orthorhombic Li2V2Si2O9 (Pbcn) by r2SCAN+U => E_f -2.7 eV/atom
monoclinic Y7Cu16NbO32 (C2) by r2SCAN+U => mean atomic volume 11 Å³ per atom
hexagonal Nb2Co3Ge (P63/mmc), (11-22)-oriented surface by DFT (r2SCAN) (remark: on (11−22), O next to Nb, H to Co and Nb) => r²SCAN barrier height ΔE‡ for dissociating adsorbed H2O 0.45 eV, ETS(H2O dissociation, r²SCAN) -0.545 eV
monoclinic Cu2HgSiSe3S (Cm), (110)-oriented surface by HSE06, as a correction to r2SCAN (remark: about 0.3 eV more on a face of like energy; a learned potential puts a cut that couldn't be used 0.11 J/m² lower) => depth of the HSE06 conduction band minimum below the vacuum level 4.29 eV, HSE06 E_vac − E_VBM at the most stable surface 5.37 eV
Ca2Ti3O8 (C2/m), neutral Ti vacancy by DFT (r2SCAN) => M_tot(with vacancy) − M_tot(pristine) 0.00 μB
monoclinic Ag2HgS2 (C2/m) by r2SCAN+rVV10 => modulus of rigidity 11 GPa, Young's modulus E 29 GPa
rhombohedral MgB9N (R-3m), point defect Mn_B by the study of a defect (r2SCAN, along one configuration coordinate) => full width at half height of the defect luminescence band at room temperature 0.39 eV, Huang-Rhys factor of the defect 4.4
tetragonal Be7Cd8ZnSi16As32 (I-4), (211)-oriented surface by DFT (r2SCAN) => surface energy per unit area 0.8 J/m^2
rhombohedral Mg3Ga2Se6 (R3) by r2SCAN+rVV10 => bulk modulus 37 GPa
Hf3TiN2 (Pm), (101) surface by RPBE => adsorption energy of intact N2 (RPBE) -1.89 eV
orthorhombic Hf2CuSi4 (Cmcm) by DFT (r2SCAN) => mean atomic volume 16 Å³ per atom
tetragonal Cu6SnWS8 (P-4m2) by DFT (r2SCAN) => net magnetic moment μ 0.0 μ_B/atom
tetragonal Li2ScIn2 (I4/mmm) by DFT (r2SCAN) (remark: the magnetic order is undecided) => net magnetic moment μ 0.0 μ_B/atom
tetragonal Ni4Cu5 (I4/mmm) by DFT-PBEsol => bulk modulus 195 GPa
Sc3Sb2Te (Immm), interstitial C by r2SCAN+rVV10 => binding energy of a single interstitial C atom -2.22 eV, change in cell volume induced by one extra carbon atom 16.8 Å3, change in total cell magnetisation on addition of one carbon atom 0.00 μB
trigonal Ti3MoAl2 (P-3m1), (02-21)-oriented surface by DFT (r2SCAN) => surface energy per unit area 2.5 J/m^2